Computed values

Compound; Space group; Theory; Result
SrAgIBr5; P1; PET-OMAD-S (machine-learned potential); B0 11 GPa
strontium fluorotitanate; R-3m; PBEsol+U; εs 20
NaCsTe; F-43m; SevenNet-0 (machine-learned potential); min. optical phonon freq. at Γ (imag. as negative) 68.86 1/cm
MoCuAl; Imma; hybrid DFT (HSE06); calculated band-gap energy 0.0 eV